Calculations on an O atom (bonded to 2 In, 1 Ga and 1 Zn; 3.13 Å from the defect) at an O vacancy (charge 0; the missing O was bonded to 1 In, 1 Ga and 1 Zn; nearest metals Zn at 1.6 Å, Ga at 1.9 Å, In at 1.9 Å, Ga at 2.6 Å and Ga at 3.0 Å) in non-crystalline InGaZnO4 with LAK on r²SCAN geometries (remark: such values missed their lab check; a learned potential made the glass) yield a ¹⁷O quadrupole coupling constant (C_Q) of -1.45 MHz.